Simulation summary

Calculations on NiRb$_2$P [P$\bar{3}$m1] with r2SCAN+rVV10 yield an ω$_p$,max/ω$_p$,mid of 11.4.
Calculations on Sr$_3$Ge$_2$N$_2$ [P2$_1$/m] with r2SCAN+rVV10 yield an ω$_p$,max/ω$_p$,mid of 6.2.